## H/Si(110) (H-capped everywhere but the reacting site), band of the Si-Cl stretch of Cl bonded to Si (mixed with the motion of the slab's own bonds; one mode per cell) at the reacting site after the step GaCl3(g) → GaCl2* + Cl* (at two bonded surface atoms (bare Si and bare Si)), lateral cell size 1.3 nm²
PBEsol results
remark: the product may have lower forms
band position (harmonic approximation): 504 cm-1

## α-cristobalite SiO2(101) surface with 4.9 single silanol groups per nm², band of the bend of OH bonded to Hf (one mode per cell) at the reacting site after the step Hf-O-H* + ZnEt2 → Hf-O-ZnEt* + C2H6 (earlier: HfCl4 binds at O-H and loses Cl as HCl, then H2O replaces the grafted group's Cl with OH, releasing HCl (three times)), lateral cell size 1.6 nm²
PBEsol results
remark: such values missed their lab check in r2SCAN+rVV10; another conformer than in r2SCAN+rVV10; the product may have lower forms; less sure, as it couples to atoms that were held
band position (harmonic approximation): 519 cm-1

## hydroxylated monoclinic HfO2(001), with 7.6 bridging OH per nm², band of the antisymmetric Hf-O stretch of O bonded to two Hf and Mo (mixed with the Hf-O stretch of O bonded to two Hf and Mo; antisymmetric Mo-O stretch of O bonded to two Hf and Mo; the lower in wavenumber of 2 such; one mode per cell) at the reacting site after the step O-H* + O-MoO2Cl* → (O)2MoO2* + HCl (earlier: MoO2Cl2 binds at O-H and loses Cl as HCl), 1.1 nm² cell
rev-vdW-DF2 results
remark: such values missed their lab check in r2SCAN+rVV10; the product may have lower forms; less sure, as it couples to atoms that were held
band position (harmonic approximation): 548 cm-1

## (0001) surface of β-Si3N4 bearing 6.0 NH2 and 6.0 NH per square nanometer, band of the symmetric C-H stretch of CH3 bonded to C (2 modes per cell) at the reacting site before the step N-Hf(NH2)(NEtMe)2* + NH3 → N-Hf(NH2)2(NEtMe)* + HNEtMe (earlier: Hf(NEtMe)4 binds at N-H and loses NEtMe as HNEtMe, then NH3 replaces the grafted group's NEtMe with NH2, releasing HNEtMe), lateral cell size 1.5 nm²
PBEsol results
remark: such values missed their lab check in r2SCAN+rVV10
intensity-weighted average harmonic wavenumber: 2935 cm-1